[HSE] zircon-type ZrSiO4, Au_i (remark: the guest may have taken a host atom's site): nearest-neighbor Au-Si distance (charge state -1) = 2.29 Å